1. W2Se3S, sheet, +3% uniaxial strain along a shortest lattice vector: PBE electron affinity 3.81 eV
2. SnPtS4, 2D sheet, ε = +3% along the shortest lattice translation, zero transverse strain: r²SCAN electron affinity 5.01 eV
3. ordered GaSe0.5S0.5, 2D sheet: r²SCAN (remark: doubtful) electron affinity 3.69 eV
4. zirconium nitride bromide (ZrNBr), 2D sheet: r²SCAN electron affinity 4.57 eV
5. PbS, sheet: PBE electron affinity 2.85 eV
6. GeBi2Te4, 2D sheet: PBEsol (remark: doubtful) electron affinity 4.42 eV
7. Sn3SO6, 2D sheet, using the Pb3SO6 cell parameters: PBE0@PBE electron affinity 3.00 eV
8. molybdenum diselenide (MoSe2), 2D sheet: PBE electron affinity 3.88 eV
9. HfSTe, 2D sheet: HSE06@PBE (remark: doubtful) electron affinity 4.90 eV
10. In2Ga4Se3S3, 2D sheet, ε = +6% along the shortest lattice translation, zero transverse strain: PBEsol (remark: doubtful) electron affinity 4.53 eV
11. calcium chloride (CaCl2), 2D sheet, uniaxial strain of +3% in the sheet plane, transverse to the shortest primitive vector, no Poisson relaxation: r²SCAN+D3(BJ) electron affinity 2.06 eV
12. WSeTe, 2D sheet: WC (remark: doubtful) electron affinity 3.98 eV
13. cobalt(II) bromide (CoBr2), 2D sheet, isotropic in-plane strain of -1.5%: HSE06 electron affinity 3.82 eV
14. germanium disulfide (GeS2), 2D sheet, in-plane uniaxial ε = -1.5%, ⊥ shortest lattice translation: PBEsol electron affinity 4.07 eV
15. indium monosulfide (InS), 2D sheet: PBEsol electron affinity 4.47 eV
16. Bi3SbTe6, 2D sheet, uniaxial ε = +1.2% along the shortest lattice translation: revPBE+D3(BJ) electron affinity 4.25 eV